Q: What does r2SCAN+SOC give for TiNbGe2Si2 (space group F222)?
A: The V/N is 15.1 Å³/atom.